{"compound": "Si2N2O", "space_group": "Cmc21", "system": "Mn on Si's site, charge 0, spin 3/2, about C1 symmetry, nucleus: Mn with 1 O at 1.77 Å and 3 N at 1.81 to 1.84 Å, part of the defect and with the most spin", "method": "PBEsol on HSE06 geometries", "remark": "not checked against measurements; the sign means little, as η is near 1", "nuclear quadrupole coupling constant of ⁵⁵Mn [MHz]": -72.6}
{"compound": "alpha-Al₂O₃", "space_group": "R-3c", "system": "Mn incorporated on the Al sublattice (Mn_Al), charge -1, spin 5/2, about C3 symmetry, nucleus: Mn with 6 O at 1.99 to 2.21 Å, part of the defect and with the most spin", "method": "r2SCAN on HSE06 geometries", "remark": "not checked against measurements", "nuclear quadrupole coupling constant of ⁵⁵Mn [MHz]": 33.2}
{"compound": "wurtzite GaN", "space_group": "P63mc", "system": "Mn on Ga's site next to Sn on Ga's site, charge +1, spin 2, about C1 symmetry, nucleus: Mn with 4 N at 1.94 to 2.06 Å, part of the defect and with the most spin", "method": "r2SCAN on HSE06 geometries", "remark": "not checked against measurements", "nuclear quadrupole coupling constant of ⁵⁵Mn [MHz]": 61.2}